Calculated properties

With hybrid DFT (HSE06), we obtain for cobalt on the silicon site in 3C-SiC (spin magnetic moments of 3 and 4 μB in charge states 0 and -1, respectively, metastable in charge state 0) (remark: the spin is unsure; such values missed their lab check) an emission bandwidth at 0 K for electron capture by a center of charge 0 of 0.34 eV and an emission bandwidth at 0 K for hole capture by a center of charge -1 of 0.29 eV.

With DFT (r2SCAN), we obtain for a Ga atom (with a share of the trapped electrons; neighbours O at 1.87, 1.91 and 1.98 Å; nearest metal In at 2.68 Å; 1.53 Å from the defect) at an O vacancy (charge 0; the missing O was bonded to 2 In, 1 Ga and 1 Zn; nearest metals Ga at 1.5 Å, In at 2.1 Å, In at 2.6 Å, Zn at 2.9 Å and Zn at 3.0 Å) in amorphous mixed oxide of indium, gallium and zinc in the atomic proportions 3:2:1 (remark: such values missed their lab check; a learned potential made the glass) a ⁷¹Ga NMR quadrupolar coupling parameter C_Q of 21.1 MHz and an EFG asymmetry parameter η of 0.46.

With RPBE//r2SCAN+rVV10, we obtain for the reaction Pb* + 2 F* + HCl(g) → Pb vacancy + PbFCl(g) + HF(g) at a top Pb atom (originally bonded to 7 F) on PbF2 (β polymorph), (111) surface (lateral cell area of 1.35 nm²) (remark: r2SCAN+rVV10 missed its lab check on which materials etch; may include a rearrangement of the surface; the vacancy's form may be peculiar to r2SCAN+rVV10) a net reaction energy per atom removed of 2.57 eV.

Calculations on the vacancy-tin pair (v_As–Sn_Ga) in zinc-blende GaAs (charge +1, spin 1/2, about Cs symmetry, nucleus: Ga with 4 As at 2.45 to 2.47 Å, 4.15 Å from the atom with the most spin) with hybrid DFT (HSE06) (remark: this charge is never the stable one) yield a ∫(ρ↑ − ρ↓) dV over the atom's Voronoi cell of 0.026 electrons, a PAW-sphere s spin population of the atom of 0.009 electrons, a spin-up minus spin-down p occupation in the atom's PAW sphere of 0.012 electrons and an integrated d spin density inside the atomic PAW sphere of 0.002 electrons.

With DD-PBE0 on HSE06 geometries, we obtain for Ga on In's site next to Mo on In's site in bixbyite In2O3 (space group Ia-3) (charge +2, spin 1/2, on the In site with 6 O at a mean 2.19 Å and the In site with 6 O at a mean 2.19 Å, about C1 symmetry, nucleus: In with 6 O at 2.14 to 2.34 Å, 3.39 Å from the atom with the most spin) a ¹¹⁵In nuclear quadrupole coupling constant of 188 MHz and a ∫(ρ↑ − ρ↓) dV over the atom's Voronoi cell of 0.003 electrons.

With r2SCAN+rVV10, we obtain for a C atom (bonded to H and 2 C; one of 4 alike) of intact adsorbed ZrCp(NMe2)3 on adsorbate-free (111) surface of CoSi2 with Si/Co/Si as its top three atomic layers (θ = 0.91 nm⁻²) (remark: partly dissociated, with a bond stretched by over 18%) a C–H bond length of 1.08 Å, a smallest bonded C–C distance of 1.38 Å, a C-C bond length (max) of 1.43 Å and a vertical distance above the highest heavy atom of the adsorbate-free surface of 5.6 Å.

Calculations on gaseous HfCpH2 (name: (cyclopentadienyl)dihydridohafnium) with binary-encounter-Bethe (BEB) theory on G0W0 levels//ωB97X-D3(BJ) (remark: not checked against measurements) yield a maximum total electron-impact ionization cross section of 18.1 Å² and an electron kinetic energy at the ionisation cross-section peak (E_peak) of 66 eV.

With DFT (r2SCAN), we obtain for C on As's site next to Si on B's site in cubic BAs (space group F-43m) (in its lowest form at each charge) (remark: not checked against measurements) a lowest eigenvalue of the elastic dipole tensor in charge state 0 (positive for lattice expansion) of -4.7 eV, a second-largest principal component of the elastic dipole tensor for charge state 0 (positive if the defect expands the lattice) of -4.7 eV and a largest principal value of the elastic dipole tensor in charge state 0 (positive for lattice expansion) of -3.2 eV.

Calculations on HF-mediated Si–O bond scission in the SiGe model cluster SiH2(GeH3)-OH in water (extra explicit waters: 3, etchant: 1 M, mechanism: associative) with LC-ωPBE-D3(BJ)/SMD//B3LYP-D4 (remark: this method missed its lab check; in ωB97M-V/SMD it lies below a neighboring minimum, so is no barrier from that side) yield a Gibbs activation energy ΔG‡ of TS1 measured from the separate reactants (2 H transfers with formation of the Si-F bond, 25 °C) of 53.4 kJ mol⁻¹ and a Gibbs free energy of TS2 (2 H transfers) relative to the separated reactants at 25 °C of 48.9 kJ mol⁻¹.

With PBE0-D3(BJ)//ωB97X-D3(BJ), we obtain for the gas-phase dissociative ionization e⁻ + RhCp(vtms)(CO) → RhCp(vtms)⁺ + CO + 2 e⁻ (vtms: vinyltrimethylsilane) (remark: not checked against measurements) a reaction threshold energy from thermochemistry at 0 K of 8.08 eV.

Calculations on the band of the N-C stretch of CH3 bonded to N (mixed with the C-C stretch of CH3 bonded to C; one mode per cell) at the reacting site before the step O-Hf(NEtMe)(OH)2* + H2O → O-Hf(OH)3* + HNEtMe (earlier: Hf(NEtMe)4 binds at O-H and loses NEtMe as HNEtMe, then H2O replaces the grafted group's NEtMe with OH, releasing HNEtMe (twice)) on α-cristobalite SiO2(101) with 4.9 single silanols per nm² (1.6 nm² cell) with rev-vdW-DF2 (remark: such values missed their lab check in r2SCAN+rVV10) yield an ω_harm of 969 cm-1.

Calculations on an ordered substitutional alloy with C occupying 1/8 of the Al sites in Al1 N1 (space group P63mc) (wurtzite structure, neutral Al7CN8 supercell, space group Cm, uniaxial tension along [0001], all other stress components relaxed) with DFT (r2SCAN) (remark: the cell distorts with no load, and only one orientation of that was followed) yield a separation of the aluminum–nitrogen neighbours most extended by the load at 0% applied tensile strain of 1.952 Å, a separation of the aluminum–nitrogen neighbours most extended by the load at 1% applied tensile strain of 1.966 Å, a separation of the aluminum–nitrogen neighbours most extended by the load at 2.5% applied tensile strain of 1.992 Å, a separation of the aluminum–nitrogen neighbours most extended by the load at 5% applied tensile strain of 2.044 Å, a separation of the aluminum–nitrogen neighbours most extended by the load at 7.5% applied tensile strain of 2.114 Å and a separation of the aluminum–nitrogen neighbours most extended by the load at 10% applied tensile strain of 2.211 Å.

With DFT (r2SCAN), we obtain for titanium migration along a Σ5 [001](210) symmetric tilt grain boundary of bcc-W (remark: this method missed its lab check) an activation enthalpy of diffusion in the [001] direction, including any defect formation enthalpy of 3.00 eV and an activation enthalpy of diffusion in the [1-20] direction, including any defect formation enthalpy of 4.04 eV.

Calculations on Ni(dmap)2 adsorbed on Al/Ni-terminated NiAl(110) precovered with 7.3 CH3 per nm² (1.64 nm² cell, dmap: 1-dimethylamino-2-propoxide) with rev-vdW-DF2 yield a net Bader charge of the adsorbate of 0.18 e, a ΔWF on adsorption of -0.60 eV and an ω_max of the adsorbate (harmonic) of 3062 cm-1.

Calculations on gaseous AlMe3(OH2) (name: aquatrimethylaluminium) with binary-encounter-Bethe (BEB) theory on G0W0 levels//ωB97X-D3(BJ) (remark: not checked against measurements) yield an electron-impact ionisation rate coefficient for Maxwellian electrons at kT = 2 eV of 4.7e-16 m³/s, an electron-impact ionisation rate coefficient for Maxwellian electrons at kT = 3 eV of 3.7e-15 m³/s, an electron-impact ionisation rate coefficient for Maxwellian electrons at kT = 5 eV of 2.4e-14 m³/s and an electron-impact ionisation rate coefficient for Maxwellian electrons at kT = 10 eV of 1.2e-13 m³/s.

With harmonic transition-state theory on optB88-vdW//rev-vdW-DF2, we obtain for the reaction Al(N(CH3)2)2(CH3)* → Al(N(CH3)2)(CH3)* + N(CH3)2* on Al-terminated Al3Ti(110) precovered with 8.6 C per nm² (simulation cell of 1.4 nm² in the surface plane) (remark: the same calculation in rev-vdW-DF2 missed its lab check on clean surfaces' barriers; the surface itself rearranges; the layer rearranges into a lower form than its reference; the layer has a lower arrangement that the search missed; counts from the reactant's rearranged layer; may include a further rebuilding of the surface) a 200 °C forward rate constant, log10(k/s⁻¹) of 8.7, a 300 °C forward rate constant, log10(k/s⁻¹) of 9.6, a 400 °C forward rate constant, log10(k/s⁻¹) of 10.2 and a log10 of the reverse rate coefficient in s⁻¹ per surface site at 300 °C, for unit coverages of the reacting species of 9.7.

With hybrid DFT (HSE06), we obtain for the vacancy-fluorine pair (v_O–F_O) in Mg1 O1 (space group Fm-3m) (in the lowest-lying minimum on its diffusion path) (remark: the pair may not be bound; not checked against measurements) a relaxation volume ΔV_rel of the +3 charge state, Fermi energy at the valence band edge of 10.2 Å³ and a relaxation volume of the defect with charge +3, electron chemical potential at the CBM of 41.2 Å³.

With r2SCAN-D4/SMD//B3LYP-D4, we obtain for the scission of the Si-N bond of SiF3-N(SiH3)2 (a Si3N4 model cluster) by OH⁻ in aqueous solution (extra explicit waters: 6, etchant: 1 M, mechanism: associative) (remark: this method missed its lab check) a G(reactant complex) − G(separated reactants) at 25 °C of 27.3 kJ mol⁻¹, a Gibbs free energy of the first intermediate (adduct) relative to the separated reactants at 25 °C of -74.5 kJ mol⁻¹, a free energy of intermediate 2 (an adduct) with respect to the isolated reactants at 25 °C of -34.2 kJ mol⁻¹, a free energy at 25 °C of the third activated complex (3 hydrogen transfers) with the separated reactants taken as zero of -11.0 kJ mol⁻¹, a relative free energy ΔG of the adduct INT3 at 25 °C with the separated reactants as reference of -57.1 kJ mol⁻¹ and a product-complex free energy at 25 °C, referenced to the free reactants of -91.9 kJ mol⁻¹.

With rev-vdW-DF2, we obtain for an ordered monolayer of the phosphonic acid C2H7O3P (R-PO(OH)2 → RPO3H* + ½ H2, R = ethyl) on Au(111) (clean surface) (4.58 × 10¹⁴ molecules/cm², 1 per cell) (remark: without the herringbone reconstruction) an average number of molecule–surface bonds of 2 per molecule and an average O–Au bond length (molecule–surface) of 2.27 Å.

Calculations on iridium on the zinc site in zincite (ZnO) (net charge +2, electron spin 1/2, roughly Cs local symmetry) with DD-PBE0 on HSE06 geometries (remark: sensitive to the k-mesh) yield a total net spin on iridium atoms of 0.64 electrons, a total net spin on oxygen atoms of 0.33 electrons and a total net spin on zinc atoms of 0.03 electrons.

Calculations on Zn on Si's site next to interstitial C in diamond cubic Si (space group Fd-3m) (net spin 0 μB at charge 0 and 1 μB at charge -1, in a metastable form at charge 0) with hybrid DFT (HSE06) (remark: the same atoms are lower as another defect) yield a ΔQ (0/-1) of 0.96 amu^½ Å and a largest shift in atomic position between the relaxed 0 and -1 charge states of 0.12 Å.

Calculations on an interstitial helium atom at a ⟨100⟩-type edge dislocation in Mo (space group Im-3m) (slip vector ⟨100⟩ on (011), line sense along ⟨011⟩, one defect per 8.9 Å of dislocation length) with DFT (PBEsol) (remark: the same calculation in r2SCAN missed its lab check in other metals) yield a dislocation binding energy Eb (Eb > 0 means attraction) of 2.99 eV.

With hybrid DFT (HSE06), we obtain for Lu on Hf's site in monoclinic HfO2 (space group P21/c) (charge +1, spin 1, about C1 symmetry, nucleus: Lu with 7 O at 2.15 to 2.35 Å, part of the defect, 2.35 Å from the atom with the most spin) (remark: a lower, rearranged state exists; the isotropic part lacks core polarization) a principal hyperfine value of Lu-175, smallest in magnitude of -14.9 MHz, a principal ¹⁷⁵Lu hyperfine value (middle in size) of -21.0 MHz and a principal ¹⁷⁵Lu hyperfine value (largest in size) of -22.9 MHz.

With r2SCAN+rVV10 with HSE06 band edges, we obtain for interstitial palladium in zinc-blende GaSb (space group F-43m) (remark: a lower state may be missing; a further charge may be stable) a stable dopant charge state q (the only one) of 0.00 e.